formula  method  internuclear separation of the reacting Ta–Cl bond in the first reactant [Å]  Ta–Cl Mayer bond order in the first reactant (reacting bond)  q(Ta) (Hirshfeld, reactant 1) [e]  Al–C interatomic distance for the bond undergoing reaction in the second reactant [Å]  Mayer bond order of the reacting Al-C bond in the second reactant  Hirshfeld charge of the aluminum atom in the second reactant [e]
gas-phase ligand-exchange reaction Ta(CH3)4Cl + Al(CH3)3 → Ta(CH3)5 + Al(CH3)2Cl  ωB97X-D3(BJ)  2.36  1.06  0.72  1.96  1.05  0.59